Calculated properties

formula	symmetry	system	theory	remark	result
Si-N bond breaking by HF(aq) plus H$_{3}$O⁺(aq) in SiCN modeled as a SiF$_{3}$-NHCH$_{3}$ cluster	-	3 further explicit waters, etchant at 1 mol/L, its parts already together, associative path	PBE0-D3(BJ)/SMD//B3LYP-D4	this method missed its lab check; ωB97M-V's Si-N barriers are far below those from measured etch rates	Gibbs free energy barrier at 25 °C (largest rise from the reactants or any preceding minimum) 75.1 kJ/mol; log10 of the Eyring rate constant per bond (s⁻¹) at 25 °C and 1 M preassociated etchant -0.4
edge-site SiH(OH)-Si bond of a Si10 cluster model of H-terminated Si(100), oxidized in water by a H$_{2}$O$_{2}$ + HCl mixture	-	3 further explicit waters, etchant at 1 mol/L, its parts already together, multistep oxidation	ωB97M-V/C-PCM//B3LYP-D4	this method missed its lab check; the change with temperature is unreliable	log10 of the Eyring rate constant per bond (s⁻¹) at 80 °C and 1 M preassociated etchant -4.8
rutile GeO2	P42/mnm	Nb on Ge's site, net spin 0 μB at charge +1 and 1 μB at charge 0	DFT-r2SCAN	such energies were too low in their lab check	vertical photoionization energy for electron emission from charge state 0 1.14 eV; vertical transition energy for radiative hole capture, initial charge state 0 1.36 eV
monoclinic HfO$_{2}$	-	Sc-H pair (Sc$_{\mathrm{Hf}}$–H$_{\mathrm{i}}$), in its lowest form at each charge	DD-r²SCAN	not checked against measurements	relaxation volume in charge state 0 -0.1 Å^3; dE_f/dε for biaxial strain in the (001) plane, tension positive, q = 0 -44 meV/%; strain derivative of the defect formation energy under uniaxial tension along [100], charge state 0 -16 meV/%
cod* → cyclo[CH$_{2}$CH$_{2}$CHCHCH$_{2}$CHCHCH]* + H* step on a Rh(100) slab	-	cod: 1,5-cyclooctadiene	RPBE//rev-vdW-DF2	-	forward barrier E$_{a}$,fwd, referenced to the adsorbed reactant 0.23 eV; transition-state energy referenced to the vapor-phase reactant -0.07 eV
Mo interstitial in a-La$_{2}$Si$_{2}$O$_{7}$	-	charge +4, Fermi level at mid-gap, mean over cells' lowest sites	PBEsol on r²SCAN geometries	not checked against measurements; a learned potential made the glass	solution energy relative to bulk Mo 0.65 eV; E$_{sol}$ vs. isolated Mo atom -6.46 eV
interstitial O near the interface of amorphous ZrO2 on amorphous Al2O3	-	1.5 Å into the amorphous Al2O3 from interface 1, bonded to 1 Al + 3 Zr at charge +2, bonded to 3 Al + 1 Zr at charge -2	TASK	one site in one model; the glass itself may hold the carrier; the defect moves or rebonds away from this site; its depth differs with its charge; the same calculation in HSE06 missed its lab check	+2/0 CTL referenced to the VBM of amorphous ZrO$_{2}$ 0.15 eV
low-density amorphous SiO$_{2}$ network	-	reaction Si-O + NH3 → Si-NH2 + H-O of one molecule with one Si-O bond, at one 1.63 Å bond picked for a low transition state and for a low product, with the attacked Si bonded to 4 O, and the leaving O to 2 Si at an angle of 160° to the bond	r²SCAN on r²SCAN+rVV10 geometries	not checked against measurements; the glass is a bond-switching model	ΔE(free molecule + empty glass → pre-reaction complex) -0.65 eV
amorphous InGaZnO$_{4}$	-	In atom (bonded to 6 O; 2.48 Å from the defect) at interstitial H (charge +1; as a hydroxyl; nearest metals In at 2.5 Å, Zn at 2.5 Å, Zn at 2.5 Å, Ga at 2.8 Å and Zn at 3.1 Å)	DFT-r2SCAN	such values missed their lab check, which had only other elements; a learned potential made the glass	¹¹⁵In nuclear quadrupole coupling constant (C_Q) 257 MHz; η$_{Q}$ 0.66
4H-SiC	-	N-vacancy pair (NC–VC), on the hexagonal site of C and the quasi-cubic site of C, net spin 1 μB at charge +2 and 0 μB at charge +1	DFT-r2SCAN	the pair isn't bound at some charges; this method missed its lab check	(2+/+) thermodynamic transition level above the valence band edge 0.98 eV; (2+/+) thermodynamic transition level below the conduction band edge 1.63 eV
wurtzite AlN	P6$_{3}$mc	Ir atom occupying an Al lattice site (IrAl), net spin 2 μB at charge 0 and 3 μB at charge -1	DD-r²SCAN	-	configuration-coordinate difference ΔQ between the q = 0 and q = -1 equilibrium geometries 4.18 amu^½ Å; largest atomic displacement between the 0 and -1 charge states 0.32 Å
OH-terminated Si(111) (one OH per surface Si atom)	-	C atom (in CH3; bonded to 3 H, and to Si of the surface) of reacted InMe3 (split into C2H7InO (with OH from the slab, with no bond to the surface) and CH3 (on Si)), coverage 0.87 per nm²	r²SCAN ΔSCF on r²SCAN+rVV10 geometries	not checked against measurements; an idealized termination; other products may be lower	ΔBE(C 1s) vs. C bonded to 3 H and In in InMe3(g) -0.89 eV; initial-state part of the C 1s shift relative to C bonded to 3 H and In in gaseous InMe3 0.65 eV; relaxation contribution to the C 1s BE shift relative to C bonded to 3 H and In in the free InMe3 molecule -1.54 eV
amorphous gallium-zinc oxide (5:1 Ga:Zn)	-	Ga atom (bonded to 4 O; 2.58 Å from the defect) at an O vacancy holding one H (charge +1; as H on metal; the missing O was bonded to 3 Ga; nearest metals Ga at 1.7 Å, Ga at 1.8 Å, Ga at 2.6 Å, Ga at 3.3 Å and Ga at 3.4 Å)	DFT-r2SCAN	not checked against measurements; a learned potential made the glass; includes a lasting rearrangement of the glass; without the cell's charged background, about 0.2 eV higher per unit of positive charge; with the core hole its sign may differ	initial-state chemical shift of the Ga 1s binding energy from its mean in the defect-free film 0.17 eV; initial-state gallium 1s core-electron binding energy minus that of the same atom without the defect -0.08 eV
amorphous indium-zinc oxide (1:1 In:Zn)	-	In atom (with a share of the trapped electrons; neighbours O at 2.17, 2.18, 2.28, 2.31 and 2.44 Å; nearest metal In at 2.78 Å; 4.45 Å from the defect) at interstitial H (charge -1; as a hydroxyl; nearest metals In at 2.5 Å, In at 2.5 Å, In at 2.7 Å, Zn at 2.8 Å and In at 2.9 Å)	DFT-r2SCAN	such values missed their lab check, which had only other elements; a learned potential made the glass; it may ionize in a larger cell; metals trap two of the electrons, and in HSE06 such forms are almost never as stable as charge +1	¹¹⁵In nuclear quadrupole coupling constant (C_Q) -241 MHz; η$_{Q}$ 0.70
amorphous Ga-Zn oxide (Ga:Zn = 1:5)	-	Zn atom (bonded to 4 O at 1.89 to 2.04 Å), defect-free, quenched sample 3	r²SCAN with semicore states	such values missed their lab check; a learned potential made the glass	C_Q(⁶⁷Zn) -21.0 MHz
Si-O bond breaking by F⁻(aq) in SiO$_{2}$ modeled as a Si(OH)$_{2}$F-OSiH$_{3}$ cluster	-	4 further explicit waters, etchant at 1 mol/L, associative path	DLPNO-CCSD(T)/CBS//B3LYP-D4 plus ωB97M-V/SMD solvation	this method missed its lab check	Gibbs free energy barrier at 25 °C (largest rise from the reactants or any preceding minimum) 61.9 kJ/mol; log10 of the Eyring rate constant per bond (s⁻¹) at 25 °C and 1 M etchant 1.9
the reaction 3 MoO2Br2(g) + 8 HCOOH(g) → Mo(s) + 2 MoOBr3(g) + 8 CO2(g) + 4 H2(g) + 4 H2O(g)	-	-	rev-vdW-DF2	this method missed its lab check, putting depositions too far uphill	reaction energy (electronic) 0.64 eV; Δ$_{r}$G at 200 °C, p$_{i}$ = 1 bar for every gas -4.22 eV; Δ$_{r}$G at 300 °C, p$_{i}$ = 1 bar for every gas -5.07 eV; Δ$_{r}$G at 400 °C, p$_{i}$ = 1 bar for every gas -5.94 eV
pristine ZrN(100)	-	ordered monolayer of the carboxylic acid C9H18O2 (R-COOH → RCOO* + ½ H2, R = octyl), 4.77 molecules per nm², 1 per cell	optB88-vdW on rev-vdW-DF2 geometries	not checked against measurements; noisy by about 0.05 eV	work function of the bare surface 2.71 eV
cubic BN (F-43m) with S on 3.12% of the N sites (2.7×10²¹ cm⁻³)	-	periodic array of neutral dopants, at the undoped r2SCAN lattice, no spin-orbit coupling	LAK on r²SCAN geometries	not checked against measurements	ε$_{F}$ − ε$_{c}$ for rigid undoped-host bands at matched electron concentration 0.721 eV; DOS at the Fermi level in the rigid-band approximation (undoped host, same electron density) 6e+21 per eV per cm³
regular Ge-Ge bond near the GeO$_{2}$/Ge(001) interface (model 2)	-	0.0 Å into the Ge from interface 1, total charge 0, reaction: Ge-Ge + H2 → Ge-H + H-Ge	HISS	one path at one site in one model; not checked against measurements	formation energy of the initial state from the neutral site and gas-phase H$_{2}$ 0.30 eV; transition-state energy relative to the isolated neutral site and gas-phase H$_{2}$ 2.74 eV; energy of the final state with respect to the neutral site plus free H$_{2}$ 0.82 eV
Si-terminated bare CoSi$_{2}$(111) surface (outermost trilayer Si-Co-Si)	-	Cl atom (bonded to Mo, and to Si and Co of the surface; one of 2 alike) of intact adsorbed MoCl5, coverage 0.91 per nm²	r²SCAN ΔSCF on r²SCAN+rVV10 geometries	not checked against measurements; at best metastable, as a reacted form is lower	ΔBE(Cl 2p3/2) vs. Cl bonded to H in HCl(g) (adsorbate-free surface work function Φ added) -3.27 eV; Cl 2p3/2 BE shift, initial-state part (adsorbate-free surface WF added, reference: Cl bonded to H in gas-phase HCl) 1.18 eV; Cl 2p3/2 BE shift due to final-state effects, referenced to Cl bound to H in HCl vapor (WF of the adsorbate-free surface added to the BE) -4.45 eV
five-coordinate site of α-AlF$_{3}$(01$\bar{1}$2)	-	ligand transfer F* + TiCl4 → Cl* + TiFCl3, which hands Cl to a top Al atom (originally bonded to 5 F; already with 1 Cl in place of as many F), 1.92 nm² cell	r²SCAN+rVV10	not checked against measurements	reactant adsorption energy before reaction (negative means binding) -1.64 eV
hydrogen-terminated Ge(110) surface	-	reaction Ga(CH3)3(g) + H* → Ga(CH3)2* + CH4(g) (exchange with a surface group; the two bonds swap partners) at a surface Ge atom, 1.36 nm² cell	RPBE//r²SCAN+rVV10	not checked against measurements	reactant adsorption energy (negative if bound) 0.23 eV; energy of the separated products relative to the separated reactants -0.69 eV; pre-desorption reaction energy, from separated reactants to adsorbed products -0.57 eV; E$_{des}$ (product) -0.12 eV
CN adsorbate on delta-Ni$_{2}$Si(100) indexed with b < a < c, Ni termination, precovered with Si at 7.6 nm⁻²	-	1.05 nm² cell	RPBE//rev-vdW-DF2	the same calculation in rev-vdW-DF2 missed its lab check on clean surfaces	formation energy taking CH$_{4}$(g), NH$_{3}$(g) and H$_{2}$(g) as reference states 3.05 eV; change in E$_{ads}$ with respect to the pristine surface (positive = less strongly bound) 0.61 eV
reaction AlH$_{2}$F* → AlH$_{2}$* + F* on Al-terminated D023-ZrAl$_{3}$(110)	-	-	harmonic transition-state theory on optB88-vdW//rev-vdW-DF2	the same calculation in rev-vdW-DF2 missed its lab check on barriers	log10(k$_{f}$/s⁻¹) at 200 °C 7.6; log10(k$_{f}$/s⁻¹) at 300 °C 8.6; log10(k$_{f}$/s⁻¹) at 400 °C 9.3; log₁₀(k_−1/s⁻¹), reverse step, per site with θ = 1 for each reacting adsorbate, T = 300 °C 10.5; log10 of the reactive sticking probability at 300 °C 0.0
gas-phase oxygen transfer Ir(EtCp)(CO) + N2O → IrO(EtCp)(CO) + N2	-	-	ωB97M-V//ωB97X-D3(BJ)	this method missed its lab check on activation energies; strong spin-orbit coupling is left out; a far lower saddle may exist	relative enthalpy ΔH of the singlet TS in step 2 of 2 at 298 K (separated reactants as zero) -25.1 kJ/mol
the product complex of the gas-phase ligand exchange PtF6 + BCl3 → PtClF5 + BCl2F	-	triplet	ωB97X-D3(BJ)	-	entropy with respect to the infinitely separated reactants (298 K, 1 bar) -137.2 J/(mol K); length of the additional F-B bond between the two reactants 1.48 Å; Mayer bond order of the extra fluorine–boron bond connecting the two reactant fragments 0.75; length of the additional F-Cl bond between the two reactants 4.14 Å; Mayer bond order of the extra fluorine–chlorine bond connecting the two reactant fragments 0.13; q$_{Hirshfeld}$ (first reactant fragment) -0.21 e
amorphous In-Ga oxide (In:Ga = 1:2)	-	O atom (bonded to 3 In; to 4 In without the defect; 3.59 Å from the defect) at an O vacancy (charge 0; the missing O was bonded to 1 In and 2 Ga; nearest metals In at 1.7 Å, Ga at 1.8 Å, Ga at 2.8 Å, Ga at 3.1 Å and In at 3.3 Å)	LAK on r²SCAN geometries	such values missed their lab check; a learned potential made the glass; includes a lasting rearrangement of the glass	nuclear quadrupole coupling constant C_Q of ¹⁷O 4.11 MHz
F-decorated O vacancy near the interface of amorphous HfO$_{2}$ on amorphous InGaZnO$_{4}$	-	2.0 Å into the amorphous InGaZnO4 from interface 2	DFT-r2SCAN	one site in one model; a nearby site is lower; a lower state of another sort isn't counted; a lower structure may be missing; not checked against measurements	defect passivation energy, F$_{2}$ molecule reference, mid-gap Fermi level of amorphous InGaZnO$_{4}$ (negative = energy released) -3.06 eV; defect passivation energy using HF precursor, 1/2 H$_{2}$ released, mid-gap Fermi level of amorphous InGaZnO$_{4}$ (negative = energy released) -0.25 eV
amorphous indium-zinc oxide (1:3 In:Zn)	-	O atom (bonded to 4 Zn; 2.88 Å from the defect) at interstitial H (charge +1; as a hydroxyl; nearest metals Zn at 2.4 Å, Zn at 2.4 Å, Zn at 2.6 Å, In at 2.6 Å and In at 2.9 Å)	DFT-r2SCAN	such values missed their lab check; a learned potential made the glass	nuclear quadrupole coupling constant C_Q of ¹⁷O 2.69 MHz; η$_{Q}$ 0.48
Cl-terminated Si$_{0.5}$Ge$_{0.5}$(100)-(2×1) (one Cl per dimer atom)	-	surface Cl atom (bonded to Ge, and to Ga of the adsorbate; 0.1 Å above the adsorbate-free surface's top heavy atom) beside reacted GaEt3 (split into C4H10ClGa (with Cl from the slab, on Cl) and C2H5 (on Ge)), coverage 0.82 per nm²	HSE06 ΔSCF on r²SCAN+rVV10 geometries	its lab check passed, but had no case like this; one random arrangement of the alloy; other products may be lower	Cl 2p3/2 core-level binding energy (CLBE, from the surface's pre-adsorption vacuum level, aligned to one measured peak) 204.81 eV
Ta at the coherent Σ3 (112)[1$\bar{1}$0] twin STGB of W (bcc)	-	substituting for W, 8.13 solute atoms per nm²	PBEsol + spin-orbit coupling + Landauer transport	the same calculation in r2SCAN missed its lab check on pure metals' clean boundaries; the solute hardly binds there; the solute's site lies off the boundary plane; may not be converged	solute contribution to the specific grain boundary resistance 0.3 fΩ m²; RA 1.49 fΩ m²; 1 − T̄ (T̄ = mean electron transmission probability) 53.8 %; area-normalized Landauer conductance 0.3611 ×10¹⁵ S/m²